DFT results

Hf2ZrNb2S10 (space group Cm), sheet, 1 layer
functional: r2SCAN+D3(BJ)
remark: doubtful
density of electronic states g(E) within roughly 0.2 eV on either side of the Fermi level: 0.344 states/eV per atom